{"compound": "CuNi₂Zn₅", "space_group": "I4/mmm", "method": "r²SCAN", "plasma frequency [eV]": 7.03, "rms Fermi velocity ⟨v_F²⟩^(1/2) [×10⁵ m/s]": 7.86, "ρ0λ product [×10⁻¹⁶ Ω m²]": 8.10, "smallest intraband plasma frequency [eV]": 6.89, "maximum plasma energy ħω_p [eV]": 7.31, "product of bulk resistivity and mean free path (ρ0λ) along the optimal axis [×10⁻¹⁶ Ω m²]": 8.03}
{"compound": "Al₂Pd₈Sb", "space_group": "Imm2", "method": "r²SCAN", "plasma frequency [eV]": 4.72, "rms Fermi velocity ⟨v_F²⟩^(1/2) [×10⁵ m/s]": 5.64, "ρ0λ product [×10⁻¹⁶ Ω m²]": 13.1, "smallest intraband plasma frequency [eV]": 4.47, "maximum plasma energy ħω_p [eV]": 5.14, "product of bulk resistivity and mean free path (ρ0λ) along the optimal axis [×10⁻¹⁶ Ω m²]": 11.4}
{"compound": "Co₄V₃Zn", "space_group": "P4/mmm", "method": "r²SCAN", "plasma frequency [eV]": 2.06, "rms Fermi velocity ⟨v_F²⟩^(1/2) [×10⁵ m/s]": 1.69, "ρ0λ product [×10⁻¹⁶ Ω m²]": 22.3, "smallest intraband plasma frequency [eV]": 2.05, "maximum plasma energy ħω_p [eV]": 2.08, "product of bulk resistivity and mean free path (ρ0λ) along the optimal axis [×10⁻¹⁶ Ω m²]": 19.7}
{"compound": "W2N3", "space_group": "Cm", "method": "r²SCAN", "plasma frequency [eV]": 0.92, "rms Fermi velocity ⟨v_F²⟩^(1/2) [×10⁵ m/s]": 3.81, "ρ0λ product [×10⁻¹⁶ Ω m²]": 241, "smallest intraband plasma frequency [eV]": 0.74, "maximum plasma energy ħω_p [eV]": 1.06, "product of bulk resistivity and mean free path (ρ0λ) along the optimal axis [×10⁻¹⁶ Ω m²]": 193}
{"compound": "Ag₃AlLa₂", "space_group": "Fmmm", "method": "r²SCAN", "plasma frequency [eV]": 3.39, "rms Fermi velocity ⟨v_F²⟩^(1/2) [×10⁵ m/s]": 3.67, "ρ0λ product [×10⁻¹⁶ Ω m²]": 17.0, "smallest intraband plasma frequency [eV]": 3.19, "maximum plasma energy ħω_p [eV]": 3.50, "product of bulk resistivity and mean free path (ρ0λ) along the optimal axis [×10⁻¹⁶ Ω m²]": 15.2}
{"compound": "Ca3Al8", "space_group": "Immm", "method": "r²SCAN", "plasma frequency [eV]": 4.43, "rms Fermi velocity ⟨v_F²⟩^(1/2) [×10⁵ m/s]": 7.01, "ρ0λ product [×10⁻¹⁶ Ω m²]": 18.5, "smallest intraband plasma frequency [eV]": 2.45, "maximum plasma energy ħω_p [eV]": 5.81, "product of bulk resistivity and mean free path (ρ0λ) along the optimal axis [×10⁻¹⁶ Ω m²]": 11.3}
{"compound": "Mg3Mn4S8", "space_group": "C2/m", "method": "r²SCAN", "plasma frequency [eV]": 2.06, "rms Fermi velocity ⟨v_F²⟩^(1/2) [×10⁵ m/s]": 4.22, "ρ0λ product [×10⁻¹⁶ Ω m²]": 53.0, "smallest intraband plasma frequency [eV]": 1.94, "maximum plasma energy ħω_p [eV]": 2.13, "product of bulk resistivity and mean free path (ρ0λ) along the optimal axis [×10⁻¹⁶ Ω m²]": 47.1}
{"compound": "Ca₂GaGe", "space_group": "P2₁/m", "method": "r²SCAN", "plasma frequency [eV]": 2.57, "rms Fermi velocity ⟨v_F²⟩^(1/2) [×10⁵ m/s]": 4.19, "ρ0λ product [×10⁻¹⁶ Ω m²]": 33.3, "smallest intraband plasma frequency [eV]": 1.60, "maximum plasma energy ħω_p [eV]": 3.27, "product of bulk resistivity and mean free path (ρ0λ) along the optimal axis [×10⁻¹⁶ Ω m²]": 22.8}
{"compound": "In₄PdZr₅", "space_group": "P4/mmm", "method": "r²SCAN", "plasma frequency [eV]": 4.12, "rms Fermi velocity ⟨v_F²⟩^(1/2) [×10⁵ m/s]": 4.77, "ρ0λ product [×10⁻¹⁶ Ω m²]": 14.5, "smallest intraband plasma frequency [eV]": 3.06, "maximum plasma energy ħω_p [eV]": 4.56, "product of bulk resistivity and mean free path (ρ0λ) along the optimal axis [×10⁻¹⁶ Ω m²]": 11.9}
{"compound": "Sr2MgPd3Ga4", "space_group": "P-4m2", "method": "r²SCAN", "plasma frequency [eV]": 4.96, "rms Fermi velocity ⟨v_F²⟩^(1/2) [×10⁵ m/s]": 5.85, "ρ0λ product [×10⁻¹⁶ Ω m²]": 12.3, "smallest intraband plasma frequency [eV]": 3.96, "maximum plasma energy ħω_p [eV]": 5.39, "product of bulk resistivity and mean free path (ρ0λ) along the optimal axis [×10⁻¹⁶ Ω m²]": 10.1}
{"compound": "BaIn₂Pd₃", "space_group": "Cmcm", "method": "r²SCAN", "plasma frequency [eV]": 3.42, "rms Fermi velocity ⟨v_F²⟩^(1/2) [×10⁵ m/s]": 5.79, "ρ0λ product [×10⁻¹⁶ Ω m²]": 25.7, "smallest intraband plasma frequency [eV]": 2.68, "maximum plasma energy ħω_p [eV]": 3.91, "product of bulk resistivity and mean free path (ρ0λ) along the optimal axis [×10⁻¹⁶ Ω m²]": 20.6}
{"compound": "HfN₃Sc₂", "space_group": "P3̄m1", "method": "r²SCAN", "plasma frequency [eV]": 5.36, "rms Fermi velocity ⟨v_F²⟩^(1/2) [×10⁵ m/s]": 8.55, "ρ0λ product [×10⁻¹⁶ Ω m²]": 15.0, "smallest intraband plasma frequency [eV]": 4.44, "maximum plasma energy ħω_p [eV]": 5.76, "product of bulk resistivity and mean free path (ρ0λ) along the optimal axis [×10⁻¹⁶ Ω m²]": 13.2}